First-principles data

Within transition-state theory on ωB97M-V//r2SCAN+rVV10, the reaction O-H* + MoO2Br2 → O-MoO2Br* + HBr at a full inhibitor layer of acetic acid (bound by AcOH + OH* → C2H3O2* + H2O; 3.4 per nm²) on non-crystalline SiO2 with 4.1 surface OH groups per square nanometer (supercell area 1.45 nm², p_gas = 10 Pa) (remark: not checked against measurements; one patch of a glass that a learned potential made; the slab has a lower form; with estimated vibrations) is found to have a log₁₀ of the net reaction rate per surface site (s⁻¹) at 250 °C, side reactions ignored of -6.8, a log₁₀ of the net reaction rate per surface site (s⁻¹) at 400 °C, side reactions ignored of -5.5 and a log₁₀ of the net reaction rate per surface site (s⁻¹) at 550 °C, side reactions ignored of -4.7.

The reaction Mo(CO)6 → Mo(CO)5* + CO at a full inhibitor layer of butyltrihydroxysilane (bound by Si(nBu)(OH)3 + NH2* → SiC4H11O3* + NH3; 3.4 per nm²) on amorphous Si3N4 with 4.3 NH2 and 4.3 NH per nm² (1.16 nm² cell, gas at 10 Pa) was studied in transition-state theory on r2SCAN+rVV10 (remark: not checked against measurements; from a constrained structure, not a true saddle; its edge-sharing tetrahedra may be unusually reactive; one patch of a glass that a learned potential made; the final products' energy is unknown; the slab has a lower form; with estimated vibrations), where its log₁₀ of the net reaction rate per surface site (s⁻¹) at 150 °C, side reactions ignored equals -44.3, its log₁₀ of the net reaction rate per surface site (s⁻¹) at 250 °C, side reactions ignored equals -35.9 and its log₁₀ of the net reaction rate per surface site (s⁻¹) at 350 °C, side reactions ignored equals -30.2.

Within transition-state theory on r2SCAN+rVV10, the reaction HfCp(NMe2)3 → C11H22HfN3* + H* (by C-H scission; HfCp(NMe2)3 = (cyclopentadienyl)tris(dimethylamido)hafnium) at a full inhibitor layer of isopropanol (bound by iPrOH → C3H7O* + ½ H2; 3.8 per nm²), less one molecule per cell, on clean Ru(0001) (supercell area 1.57 nm², p_gas = 10 Pa) (remark: not checked against measurements; an unconfirmed saddle; assumes that the H is carried off; the inhibitors move aside, over an unknown barrier; with estimated vibrations) is found to have a log₁₀ of the net reaction rate per surface site (s⁻¹) at 150 °C, side reactions ignored of 4.1, a log₁₀ of the net reaction rate per surface site (s⁻¹) at 250 °C, side reactions ignored of 2.6 and a log₁₀ of the net reaction rate per surface site (s⁻¹) at 350 °C, side reactions ignored of 1.1.

Within transition-state theory on rev-vdW-DF2//r2SCAN+rVV10, the reaction BuSH → SH* + C4H9* (BuSH = butanethiol) on clean (100)-oriented TiN surface (supercell area 1.16 nm², p_gas = 10 Pa) (remark: this method missed its lab check on sticking probabilities; the product can fall back, so it assumes a further step that takes 1 s; with estimated vibrations) is found to have a log₁₀ of the net reaction rate per surface site (s⁻¹) at 150 °C, side reactions ignored of -1.6, a log₁₀ of the net reaction rate per surface site (s⁻¹) at 250 °C, side reactions ignored of -2.3, a log₁₀ of the net reaction rate per surface site (s⁻¹) at 350 °C, side reactions ignored of -4.1 and a log₁₀ of the net reaction rate per surface site (s⁻¹) at 450 °C, side reactions ignored of -5.4.

Within transition-state theory on optB88-vdW//r2SCAN+rVV10, the reaction [C4H7O2]* + Mo(CO)6 → [C4H7O2]Mo(CO)5* + CO at a full inhibitor layer of butanoic acid (bound by nPrCOOH + OH* → C4H7O2* + H2O; 4.5 per nm²), less one molecule per cell, on amorphous Al2O3 with 7.2 OH per nm² (1.11 nm² cell, gas at 10 Pa) (remark: not checked against measurements; an unconfirmed saddle; one patch of a glass that a learned potential made; the reference layer relaxed to a lower form; the slab has a lower form; with estimated vibrations) is found to have a log₁₀ of the net reaction rate per surface site (s⁻¹) at 150 °C, side reactions ignored of -8.1, a log₁₀ of the net reaction rate per surface site (s⁻¹) at 250 °C, side reactions ignored of -6.7 and a log₁₀ of the net reaction rate per surface site (s⁻¹) at 350 °C, side reactions ignored of -5.7.

Within transition-state theory on rev-vdW-DF2//r2SCAN+rVV10, the reaction HfCl4 → HfCl3* + Cl* at a full inhibitor layer of N,N-dimethylaniline (bound by PhNMe2 → C8H10N* + ½ H2; 2.0 per nm²), less one molecule per cell, on clean W(110) (supercell area 1.48 nm², p_gas = 10 Pa) (remark: not checked against measurements; from a constrained structure, not a true saddle; the product can fall back, so it assumes a further step that takes 1 s; with estimated vibrations) is found to have a log₁₀ of the net reaction rate per surface site (s⁻¹) at 150 °C, side reactions ignored of -2.9, a log₁₀ of the net reaction rate per surface site (s⁻¹) at 250 °C, side reactions ignored of -2.3 and a log₁₀ of the net reaction rate per surface site (s⁻¹) at 350 °C, side reactions ignored of -1.8.